Crystal	Space group	Case	Method	Remark	Result
ordered GaSe₀.₇₅S₀.₂₅	P3m1	(01-17) surface plane	r2SCAN+rVV10	may be polar	surface energy γ 0.7 J m-2
CdAlGeAs₃	Pc	-	r2SCAN+rVV10	-	mean atomic volume 24 A^3/atom
Bi2Be3Cl12	Amm2	(001) surface	r2SCAN+rVV10	-	surface energy γ 0.1 J m-2
Li9Al13Cr6O30	P-1	-	r2SCAN+U	-	mean atomic volume 9 A^3/atom
MgAl₂Se₄	R-3m	-	r2SCAN	-	ion-clamped dielectric constant (r²SCAN) 5.25
CsBaBi	Pnma	-	r2SCAN+rVV10	-	magnetic moment per atom 0.0 μ_B/atom
In2Ge2S3	P3m1	-	r2SCAN+rVV10	-	magnetic moment per atom 0.0 μ_B/atom
MgBe₂(CN₂)₃	P-3c1	-	r2SCAN	-	ΔEf -0.5 eV/atom
CuMgMo₂N₃	Pm	-	r2SCAN	-	mean atomic volume 10 A^3/atom
MoCo₃Ni₃	P6₃/m	-	r2SCAN	-	magnetic moment per atom 0.0 μ_B/atom
TiFeAl	Imma	-	r2SCAN	-	magnetic moment per atom 0.4 μ_B/atom
HfPtGe	Pnma	-	r2SCAN	-	ΔEf -1.0 eV/atom